First-principles data

tetragonal Ag₂MgGeS₄ [I4̄] by DFT-HSE06 -> heat of formation -0.65 eV per atom
orthorhombic SrCa₂CdO₄ (201) surface [Cmmm] by the study of adsorption in HSE06+D4 (starting from r2SCAN's structures) -> adsorption energy of fluorine from HSE06 with the D4 dispersion correction 0.907 eV
fcc Ga by DFT-r2SCAN -> net spin moment 0.00 μ_B/atom
orthorhombic Cd₄OS₃ [Pmn2₁] by a fit to the RPA's screening (on r2SCAN's bands) -> screening wave vector 1.24 Å⁻¹